formula; space group; case; theory; remark; result
K₂CdSe₂O₆; R-3m, no. 166; bismuth incorporated on the selenium sublattice (Bi_Se), substituted fraction x = 1/8; DFT-r2SCAN; -; "total magnetization of the cell 1 μB; largest single-site spin moment (m_max) 0.219 μB"
ordered InP₀.₂₅Sb₀.₇₅; Pmm2, no. 25; neutral vacant antimony site (Va_Sb) (site 2 of 2), 32-atom supercell; DFT-r2SCAN; doubtful; "total magnetization of the cell 0.366 μB; largest single-site spin moment (m_max) 0.034 μB"
rutile ZnF₂; -; gold incorporated on the zinc sublattice (Au_Zn), substituted fraction x = 1/8; DFT-PBEsol; -; "total magnetization of the cell 1 μB; largest single-site spin moment (m_max) 0.626 μB"
2H-SiC; P63mc; Bi substituting for Si, 1 in 18; DFT-PBE; doubtful: the moment doesn't fit the electron count, so bands are partly filled on this k-mesh; "total magnetization of the cell 0.555 μB; largest single-site spin moment (m_max) 0.055 μB"
K₂SbNbO₆; Pmm2, no. 25; neutral vacant antimony site (Va_Sb), 40-atom supercell; WC; -; "total magnetization of the cell 5 μB; largest single-site spin moment (m_max) 0.693 μB"
Cd4ZnS3Se2; Cm; P substituting for S (site 1 of 3), 1 in 9; DFT-PBEsol; doubtful; "total magnetization of the cell 0.390 μB; largest single-site spin moment (m_max) 0.048 μB"
willemite-II Si₃N₄; I-43d, no. 220; neutral vacant silicon site (Va_Si), 28-atom supercell; DFT-PBEsol; -; "total magnetization of the cell 4 μB; largest single-site spin moment (m_max) 0.615 μB"
SnGe₃Si₂N₈; Pm, no. 6; neutral vacant nitrogen site (Va_N) (site 8 of 8), 28-atom supercell; DFT-PBE; doubtful; "total magnetization of the cell 0.458 μB; largest single-site spin moment (m_max) 0.041 μB"
Ga3AsSb2; Pm; Ti substituting for Ga (site 3 of 6), 1 in 12; DFT-r2SCAN; -; "total magnetization of the cell 0.926 μB; largest single-site spin moment (m_max) 0.735 μB"
GeBi₂Te₄; -; cadmium incorporated on the bismuth sublattice (Cd_Bi) in a sheet, in-plane biaxial strain ε = +1%, substitution fraction 1/8; DFT-r2SCAN; doubtful; total magnetization of the cell 1 μB
ε-FeSi; P2₁3, no. 198; phosphorus incorporated on the silicon sublattice (P_Si), dopant: P, 25%; rSCAN; doubtful: the moment doesn't fit the electron count, so bands are partly filled on this k-mesh; "total magnetization of the cell 3.255 μB; largest single-site spin moment (m_max) 1.024 μB"
MgZn2O3; Pmm2; Ag substituting for Zn (site 3 of 3), 6.25% Ag; DFT-r2SCAN; -; "total magnetization of the cell 1 μB; largest single-site spin moment (m_max) 0.279 μB"
TaNbO₅; Pm, no. 6; nitrogen incorporated on the oxygen sublattice (N_O) (site 3 of 5), dopant: N, 20%; DFT-PBEsol; doubtful: the moment doesn't fit the electron count, so bands are partly filled on this k-mesh; "total magnetization of the cell 0.786 μB; largest single-site spin moment (m_max) 0.405 μB"
Hf₂SnSiO₈; I-4m2, no. 119; boron incorporated on the silicon sublattice (B_Si), substituted fraction x = 1/4; DFT-PBEsol; -; "total magnetization of the cell 0.999 μB; largest single-site spin moment (m_max) 0.105 μB"
YSc₃InN₅; Imm2, no. 44; neutral vacant scandium site (Va_Sc) (site 2 of 3), 30-atom supercell; DFT-PBEsol; doubtful; "total magnetization of the cell 0.412 μB; largest single-site spin moment (m_max) 0.054 μB"
cubic perovskite RbMgF3; Pm-3m; neutral Mg vacancy, 40-atom cell; r²SCAN+rVV10; -; "total magnetization of the cell 2 μB; largest single-site spin moment (m_max) 0.217 μB"
wurtzite MgTe; -; phosphorus incorporated on the tellurium sublattice (P_Te), -0.75% equibiaxial strain parallel to (0001), P doping level 12.5%; PBE+D4; doubtful; "total magnetization of the cell 0.449 μB; largest single-site spin moment (m_max) 0.192 μB"
CdZn2O3; R3; P substituting for O (site 2 of 4), 1 in 12; DFT-PBEsol; -; "total magnetization of the cell 1 μB; largest single-site spin moment (m_max) 0.254 μB"
GaAl₂N₃; Cm, no. 8; mercury incorporated on the gallium sublattice (Hg_Ga) (site 2 of 2), substituted fraction x = 1/6; DFT-PBEsol; doubtful: a missing or small moment may come from starting with too little spin, or none; "total magnetization of the cell 0.000 μB; largest single-site spin moment (m_max) 0.000 μB"
HfO₂; Pca2₁, no. 29; neutral vacant hafnium site (Va_Hf), 24-atom supercell; SCAN; -; "total magnetization of the cell 4 μB; largest single-site spin moment (m_max) 0.771 μB"
WZ AlAs; -; germanium incorporated on the aluminum sublattice (Ge_Al), substituted fraction x = 1/18; DFT-PBEsol; doubtful; "total magnetization of the cell 0.196 μB; largest single-site spin moment (m_max) 0.021 μB"
LiCr3O8; Pnnm; Be substituting for Li, 1 in 4; DFT-PBEsol; "not the ground state; doubtful: the moment doesn't fit the electron count, so bands are partly filled on this k-mesh"; "total magnetization of the cell 12.88 μB; largest single-site spin moment (m_max) 2.082 μB"
ordered Ge₁.₅Si₁.₅N₄; Imm2, no. 44; boron incorporated on the germanium sublattice (B_Ge) (6-fold site), substituted fraction x = 1/6; DFT (LDA); -; "total magnetization of the cell 0.985 μB; largest single-site spin moment (m_max) 0.137 μB"
rokühnite (H₄FeO₂Cl₂); -; neutral vacant hydrogen site (Va_H), 36-atom supercell; DFT-PBE; -; total magnetization of the cell 17 μB
Li₃N; P6/mmm, no. 191; nickel incorporated on the lithium sublattice (Ni_Li) (6-fold site), substituted fraction x = 1/24; DFT (LDA); -; "total magnetization of the cell 1.042 μB; largest single-site spin moment (m_max) 0.694 μB"
Ba₂ZrPbO₆; I4/m, no. 87; nitrogen incorporated on the oxygen sublattice (N_O) (4-fold site), dopant: N, 8.33%; DFT-r2SCAN; -; "total magnetization of the cell 0.999 μB; largest single-site spin moment (m_max) 0.592 μB"
Ru; Fm-3m, no. 225; substitutional cobalt dopant (Co_Ru), substituted fraction x = 1/27; DFT-PBE; doubtful; "total magnetization of the cell 0.599 μB; largest single-site spin moment (m_max) 0.883 μB"
hexagonal LiO; -; neutral native lithium interstitial (Liᵢ), 32-atom supercell; PBEsol+D3(BJ); -; "total magnetization of the cell 1 μB; largest single-site spin moment (m_max) 0.433 μB"
MoS₂; -; bromine incorporated on the sulfur sublattice (Br_S) in a sheet, substituted fraction x = 1/24; DFT-PBEsol; doubtful: the moment doesn't fit the electron count, so bands are partly filled on this k-mesh; "total magnetization of the cell 0.557 μB; largest single-site spin moment (m_max) 0.127 μB"
Al4As3Sb; Pmm2; Te substituting for Sb, 1 in 4; DFT-r2SCAN; doubtful; "total magnetization of the cell 0.103 μB; largest single-site spin moment (m_max) 0.001 μB"
AlBP₂; P-4m2, no. 115; neutral native boron interstitial (Bᵢ), 32-atom supercell; PBE+D3(BJ); -; "total magnetization of the cell 1 μB; largest single-site spin moment (m_max) 0.394 μB"
MgZn₂Te₃; Imm2, no. 44; bismuth incorporated on the zinc sublattice (Bi_Zn), substituted fraction x = 1/10; WC; -; "total magnetization of the cell 1 μB; largest single-site spin moment (m_max) 0.555 μB"